Simulation summary

DFT (PBEsol) gives the (110) surface of MgO in F-43m (8.2 Å film) (remark: doubtful: it includes the strain energy of another functional's geometry) a surface energy of 1.38 J/m2. When MgO (Fm-3m) is measured, the mean surface energy is 1 J/m² (298 K, in vacuum).
DFT (PBE) predicts that an isolated sheet of Ge1 Sb2 Se1 Te3 has a lattice constant a of 4.203 Å and a height between the outermost atoms of 11.06 Å.
DFT (r2SCAN) gives the (11-20) surface of In2NP in R3m (7.6 Å film) (remark: doubtful: it includes the strain energy of another functional's geometry) a surface energy of 0.58 J/m2.
DFT (LDA) predicts that neutral H_i in Ba1 Cu1 P1 in P63/mmc, hexagonal (24-atom cell, from the pure elements) has a defect formation energy of -0.16 eV.
DFT (PBE) gives an isolated sheet of ordered W0.5Mo0.5Te2 in Pm, monoclinic (2 layers) a density of states within about 0.2 eV of the Fermi level of 0.225 states/eV per atom.
DFT (PBE) predicts that the (110) surface of L10 NiFe (3.6 Å film) has a work function of 4.62 eV.
PBE+D3(BJ) predicts that P substituting for Se (site 3 of 5) in TeSe5 in P1 (1 in 25) has a computed widest gap near the Fermi level of 0.408 eV and a computed gap between filled and empty levels of 0.000 eV.
SevenNet-l3i5 (machine-learned potential) predicts that the (11-20) surface of Ag1 Cr1 S2 in R3m, rhombohedral (3.5 Å film) has a surface energy of 0.33 J/m2.
DFT (PBEsol) gives neutral Hf_Zr in Ba3 Hf1 O9 Zr2 in P2/m, monoclinic (30-atom cell, from the pure elements) (remark: doubtful) a defect formation energy of -0.47 eV.
DFT (PBE) predicts that the (11-20) surface of FePd in P-6m2 (4.1 Å film) has a computed band gap of 0.00 eV.
DFT (PBE) predicts that CuAu-ordered Ga0.5Al0.5As in P-4m2, tetragonal has a computed widest gap near the Fermi level of 0.850 eV and a computed gap between filled and empty levels of 0.850 eV.
PBE+D3(BJ) gives Cd2 Cl6 Zn1 in C2/m, monoclinic a mean electron mass of 0.38 m_e.
PET-OMat-S (machine-learned potential) gives the (110) surface of HfTiSi4 in F222 (4.3 Å film) a surface energy of 1.79 J/m2.
DFT (PBEsol) predicts that the (100) surface of Ir3 V1 in I4/mmm, tetragonal (5.7 Å film) has a mean distance to the nearest neighbour of 2.590 Å, a distance between the film's outermost nuclei of 3.656 Å and a shortest distance between two atoms of 2.566 Å.
GFN1-xTB (tight binding) gives ZrGeSi4N8 in Pm an elastic Debye temperature of 519.6 K.
HSE06@PBE gives an isolated sheet of Bi2 S1 Se1 Te1 in R3m, rhombohedral (1 layer) (remark: doubtful) an ionization energy of 6.30 eV.
DFT (LDA) predicts that the (010) surface of ScInN2 in C2/m (6.4 Å film) has a mean distance to the nearest neighbour of 2.107 Å, a distance between the film's outermost nuclei of 4.886 Å and a shortest distance between two atoms of 2.020 Å.
DFT (PBE) predicts that the (100) surface of Ir1 Sb1 Te1 in Pca21, orthorhombic (9.6 Å film) (remark: doubtful: the gap is so narrow that the bands may be crossed or inverted) has a computed band gap of 0.06 eV.
PBEsol+D3 gives the (11-20) surface of Al2 Ca1 Si2 in P-3m1, trigonal (8.3 Å film) an electron affinity of 3.57 eV.
DFT (r2SCAN) gives Cd3S2Se in P3m1 a lattice constant a of 4.219 Å and a lattice constant c of 20.68 Å.
DFT (PBEsol) gives the (11-20) surface of Ge2 Sb1 V1 in R3m, rhombohedral (3.6 Å film) a mean distance to the nearest neighbour of 2.414 Å, a distance between the film's outermost nuclei of 2.876 Å and a shortest distance between two atoms of 2.322 Å.
DFT (PBEsol) gives ordered Mg2.5Zn2.5Ag in Pm, monoclinic a volume of 17.6 Å³/atom.
MACE-MPA-0 (machine-learned potential) predicts that neutral v_Ti in MAX-phase Ti2AlN (32-atom cell, from the pure elements) has a defect formation energy of 3.44 eV.
DFT (PBEsol) predicts that cubic ReO3 has a lattice constant a of 3.767 Å. As measured, it has a = 3.752 Å (ReO3 type).